First-principles data

Crystal & Symmetry & System & Functional & Remark & γ$_{surf}$ [J/m2] \\
\hline
AgCd3 & Pmmn & (100) surface & DFT-r2SCAN & - & 0.71 \\
Zr$_{4}$CN$_{3}$ & P3m1, trigonal & (01$\bar{1}$1) slab & DFT-r2SCAN & - & 2.14 \\
ZrSn$_{2}$Se$_{4}$ & Pbam, orthorhombic & (130) slab & r2SCAN+rVV10 & - & 0.23 \\
LaOs$_{2}$B$_{2}$ & Fddd, orthorhombic & (131) slab & DFT-r2SCAN & - & 2.03 \\
CaSnTe$_{2}$ & P4/mmm, tetragonal & (210) slab & r2SCAN+rVV10 & - & 0.50 \\
GaGe$_{2}$Si$_{2}$As & P2$_{1}$2$_{1}$2$_{1}$, orthorhombic & (110) slab & DFT-r2SCAN & may be polar & 1.07 \\
Cs$_{2}$BeGeTe$_{4}$ & Fddd, orthorhombic & (013) slab & r2SCAN+rVV10 & - & 0.21 \\
NiPtS$_{2}$ & I4$_{1}$22, tetragonal & (112) slab, nonmagnetic calculation & DFT-r2SCAN & - & 0.79 \\
CsHg$_{3}$Cd$_{3}$GeAs$_{3}$Se$_{12}$ & R3, rhombohedral & (10$\bar{1}$1) slab & r2SCAN+rVV10 & - & 0.45 \\
ordered Hg$_{0.25}$Cd$_{0.75}$Se & I$\bar{4}$2m, tetragonal & (110) slab & r2SCAN+rVV10 & - & 0.43 \\
Sc$_{2}$GaN$_{3}$ & Cmc2$_{1}$, orthorhombic & (100) slab & DFT-r2SCAN & - & 1.65 \\
HfSnO$_{4}$ & P2/c, monoclinic & (11$\bar{1}$) slab & DFT-r2SCAN & - & 1.39 \\